Simulation summary

evGW0@r2SCAN run on Mg4Te3S [Cm] finished: calculated smallest direct gap = 3.404 eV